| crystal | symmetry | system | theory | density of states within about 0.4 eV of the Fermi level [states/eV per atom] |
|---|---|---|---|---|
| C2Hf4InMg | P-6m2 | Cd at the In position, 1 in 4 | r2SCAN | 0.464 |
| AlCu4Sc | F-43m | Zn at the Al position, 1 in 4 | GAM | 0.343 |
| MoTaTe4 | Pmn2_1 | - | rVV10 | 0.467 |
| ordered TiPdAuIn0.5Al0.5 | P-4m2 | neutral Al antisite on the Pd site, 32-atom cell | HSE06 | 0.373 |